Simulation summary

A copper interstitial next to hafnium-site tin in monoclinic hafnia (P21/c) (charge +2, spin 1/2, about C1 symmetry, nucleus: Cu with 4 O at 1.90 to 1.93 Å, 1 Sn at 2.53 Å and 1 Hf at 2.56 Å, part of the defect and with the most spin) was studied in DD-PBE0 on HSE06 geometries (remark: transition-metal guests' couplings missed their lab check; the orbital term is left out, and may be large), where its dipolar ⁶³Cu hyperfine coupling A_dip (A∥ = A_iso + 2A_dip) equals -255 MHz.